α-N (Pa-3) (-2.4% uniaxial strain along [110]) was studied in TASK, where its conduction-band effective mass equals 2.24 m_e.
Within HSE, Zn4O3S (I-42m) (+1.6% axial strain along [110] at fixed cross-section) is found to have a conduction-band effective mass of 0.21 m_e.
Within r²SCAN, Rb2CaSe2O8 (R-3m) (on the lattice of Rb2PbSe2O8) is found to have a conduction-band effective mass of 0.52 m_e.
BaK2GeSSe3 (P1) (lattice fixed to that of BaAg2GeSSe3) was studied in HSE, where its conduction-band effective mass equals 0.43 m_e.
ordered Sn1.5Si1.5N4 (C2) was studied in HSE, where its conduction-band effective mass equals 0.29 m_e.
Within r²SCAN, Lu2CN2O2 (P-3m1) is found to have a conduction-band effective mass of 0.62 m_e.
Within HSE06+D3, C6H7NO3 (P2_1/m) is found to have a conduction-band effective mass of 2.73 m_e.
Cs2ReF2I4 (I4/mmm) was studied in BEEF-vdW, where its conduction-band effective mass equals 1.22 m_e.
Within HSE, BaBe2ZnB2O6F2 (P-3) (P = 2 GPa) is found to have a conduction-band effective mass of 0.58 m_e.
C18H12N4 (P-1) (+1.5% biaxial strain in the (001) plane) was studied in rVV10, where its conduction-band effective mass equals 1.34 m_e.
MnGe4Se5 (I4) was studied in r²SCAN (remark: not the ground state; doubtful), where its conduction-band effective mass equals 0.24 m_e.
Within SCAN, CaAg2C2O6 (P-3) is found to have a conduction-band effective mass of 0.65 m_e.
Within GGA-PBEsol, MgHCl (P6_3/mmc) is found to have a conduction-band effective mass of 0.41 m_e.
Within r²SCAN, KInBr3 (R3) (lattice fixed to that of KInCl3) is found to have a conduction-band effective mass of 0.37 m_e.
Cd2GeTe4 (I-42m) was studied in TASK (remark: doubtful), where its conduction-band effective mass equals 0.88 m_e.
Within HSE, NaGeBiTe3 (P3m1) (-1% uniaxial deformation along [0001]) is found to have a conduction-band effective mass of 0.18 m_e.
Within r2SCAN+D3(BJ), sulfur(VI) oxide (SO3) (P2_1/c) (+2% uniaxial deformation along [001]) is found to have a conduction-band effective mass of 0.80 m_e.
C7H7ClO4 (P-1) (+3% biaxial strain in the (010) plane) was studied in rVV10 (remark: doubtful), where its conduction-band effective mass equals 6.16 m_e.
C6H8N10O10 (P-1) was studied in r2SCAN+D3(BJ) (remark: doubtful: the cell isn't fully relaxed), where its conduction-band effective mass equals 4.41 m_e.
PbZnTe2 (R3m) ((0001)-plane biaxial strain: +2%, cell clamped out of plane) was studied in optB88-vdW, where its conduction-band effective mass equals 0.18 m_e.
Within LDA, C14H4Te12 (P2_1) is found to have a conduction-band effective mass of 1.94 m_e.
Within HSE, LiVSe2 (R3m) ((0001) in-plane biaxial strain of -0.75%) is found to have a conduction-band effective mass of 0.71 m_e.
C6F4I2 (P2_1/c) was studied in HSE06+D3(BJ), where its conduction-band effective mass equals 0.70 m_e.
Within rVV10, CTe2 (Pbcn) (-1.6% biaxial strain in the (001) plane) (remark: doubtful) is found to have a conduction-band effective mass of 0.54 m_e.
Within GGA-PBEsol, AgBGe4N4 (P-43m) is found to have a conduction-band effective mass of 0.55 m_e.
GaB4As3PSb (P1) (+2% biaxial strain in the (100) plane) was studied in r²SCAN (remark: doubtful), where its conduction-band effective mass equals 0.32 m_e.
Within mBEEF, CsGeO6Cl (P312) (-0.8% uniaxial deformation along [11-20]) is found to have a conduction-band effective mass of 0.75 m_e.
Pb2HfSnO6 (Fm-3m) was studied in GGA-PBEsol, where its conduction-band effective mass equals 0.28 m_e.
MgHgZnTe3 (Imm2) was studied in r²SCAN, where its conduction-band effective mass equals 0.10 m_e.
Within GGA-PBEsol, MgCrF5 (C2/c) (remark: doubtful) is found to have a conduction-band effective mass of 2.35 m_e.
C26H12S8 (P-1) (at 1 GPa) was studied in HSE06+D3(BJ) (remark: doubtful), where its conduction-band effective mass equals 2.09 m_e.
Within r²SCAN, Ba3Be3As2PH3 (R3) (+1.6% biaxial strain in the (10-10) plane) (remark: doubtful) is found to have a conduction-band effective mass of 0.79 m_e.